## Pb2SnO4 in P42/mbc
r²SCAN+rVV10 results
mass density: 8.23 g/cm³
energy above the convex hull of competing phases: -18 meV atom⁻¹
cohesive energy Ec: 4.59 eV atom⁻¹

## TiNbAl2Ge2 in Amm2
r2SCAN results
mass density: 5.85 g/cm³
energy above the convex hull of competing phases: 91 meV atom⁻¹
cohesive energy Ec: 4.75 eV atom⁻¹
density of states at the Fermi energy: 0.37 per eV per atom

## Ba2Sr3CaMg2Si4O16 in P3m1
r2SCAN results
mass density: 4.56 g/cm³
energy above the convex hull of competing phases: 7 meV atom⁻¹
cohesive energy Ec: 6.09 eV atom⁻¹

## AuTl8 in I4/mmm
PBEsol results
mass density: 12.31 g/cm³
energy above the convex hull of competing phases: 38 meV atom⁻¹
density of states at the Fermi energy: 0.56 per eV per atom

## wurtzite-stannite Cu2ZnSiS4
r2SCAN results
mass density: 4.04 g/cm³
energy above the convex hull of competing phases: -15 meV atom⁻¹
cohesive energy Ec: 3.90 eV atom⁻¹
experiment: density = 3.964 g/cm³ (orthorhombic, calculated from X-ray cell)

## Ca7Tl2AlO2 in Cmmm
vdW-DF-cx results
mass density: 4.54 g/cm³
energy above the convex hull of competing phases: 25 meV atom⁻¹
density of states at the Fermi energy: 0.37 per eV per atom

## La2GeP in Cmcm
r2SCAN results
mass density: 5.70 g/cm³
energy above the convex hull of competing phases: 3 meV atom⁻¹
cohesive energy Ec: 5.16 eV atom⁻¹
density of states at the Fermi energy: 0.40 per eV per atom

## D019 Fe3Sn in P63/mmc
r2SCAN results
mass density: 8.39 g/cm³
energy above the convex hull of competing phases: 64 meV atom⁻¹
cohesive energy Ec: 4.25 eV atom⁻¹
density of states at the Fermi energy: 0.56 per eV per atom

## PbTi2SnO6 in Amm2
r2SCAN results
mass density: 6.40 g/cm³
cohesive energy Ec: 5.76 eV atom⁻¹

## Cu9(PO4)8 in P-1
r²SCAN+U results
mass density: 3.79 g/cm³
energy above the convex hull of competing phases: 130 meV atom⁻¹

## Co(NO3)2·2H2O in P21/c
r²SCAN+U+rVV10 results
mass density: 2.60 g/cm³
energy above the convex hull of competing phases: -17 meV atom⁻¹

## CaMg4Zn2 in P42/mnm
r2SCAN results
mass density: 2.85 g/cm³
energy above the convex hull of competing phases: 17 meV atom⁻¹
cohesive energy Ec: 1.82 eV atom⁻¹
density of states at the Fermi energy: 0.55 per eV per atom

## Sn2MoO5 in P21/c
r²SCAN+rVV10 results
mass density: 5.25 g/cm³
energy above the convex hull of competing phases: 120 meV atom⁻¹
cohesive energy Ec: 5.18 eV atom⁻¹

## La4Rh2Br3 in R-3m
r²SCAN+D4 results
mass density: 6.06 g/cm³
energy above the convex hull of competing phases: 35 meV atom⁻¹
density of states at the Fermi energy: 0.56 per eV per atom

## TiNb4Mo3 in P4/mmm
r2SCAN results
mass density: 8.75 g/cm³
energy above the convex hull of competing phases: 23 meV atom⁻¹
cohesive energy Ec: 5.98 eV atom⁻¹
density of states at the Fermi energy: 1.02 per eV per atom

## BiSb3S6 in P21/m
r²SCAN+rVV10 results
mass density: 5.10 g/cm³
energy above the convex hull of competing phases: 22 meV atom⁻¹
cohesive energy Ec: 3.27 eV atom⁻¹

## Sc3AsTe3 in Pm-3m
r²SCAN+rVV10 results
mass density: 5.31 g/cm³
energy above the convex hull of competing phases: 138 meV atom⁻¹
cohesive energy Ec: 4.67 eV atom⁻¹
density of states at the Fermi energy: 0.20 per eV per atom

## CaCu2Si in P21/c
r2SCAN results
mass density: 4.90 g/cm³
energy above the convex hull of competing phases: 34 meV atom⁻¹
cohesive energy Ec: 3.95 eV atom⁻¹
density of states at the Fermi energy: 0.21 per eV per atom

## alpha-CaH2
optB86b-vdW results
mass density: 2.01 g/cm³
energy above the convex hull of competing phases: -346 meV atom⁻¹
experiment: density = 1.902 g/cm³ (298 K)

## In4SbS8 in F-43m
r²SCAN+rVV10 results
mass density: 4.45 g/cm³
energy above the convex hull of competing phases: 116 meV atom⁻¹
cohesive energy Ec: 3.47 eV atom⁻¹
density of states at the Fermi energy: 0.12 per eV per atom

## TmRu in Pm-3m
r2SCAN results
mass density: 12.18 g/cm³
energy above the convex hull of competing phases: -8 meV atom⁻¹
density of states at the Fermi energy: 0.62 per eV per atom

## CaBi3O6 in R-3
r2SCAN results
mass density: 7.90 g/cm³
energy above the convex hull of competing phases: 93 meV atom⁻¹
cohesive energy Ec: 4.15 eV atom⁻¹
density of states at the Fermi energy: 0.25 per eV per atom

## B3 MgTe
r2SCAN results
mass density: 3.73 g/cm³
energy above the convex hull of competing phases: -525 meV atom⁻¹
cohesive energy Ec: 3.05 eV atom⁻¹
experiment: MgTe (phase not stated): cohesive energy = 2.86 eV per atom (heats of formation); MgTe (wurtzite, P63mc): density = 3.85 g/cm³

## Mg3MnTe4 in P-3m1
r2SCAN results
mass density: 5.09 g/cm³
energy above the convex hull of competing phases: 67 meV atom⁻¹
cohesive energy Ec: 3.06 eV atom⁻¹